Calculated properties

With RS-DDH, we obtain for CaBi2O6 (space group P-31m) (on the lattice of SrBi2O6) a computed bandgap of 2.9 eV.